Formula	Theory	Remark	Further energy gain over its best ordinary site (at a site where it displaces an atom of the sheet, at coarser settings) [eV]
one B atom on free-standing monolayer h-BN with a six-atom pore (one ring) whose 6 edge atoms are each terminated by one H	r2SCAN+rVV10	not checked against measurements	3.17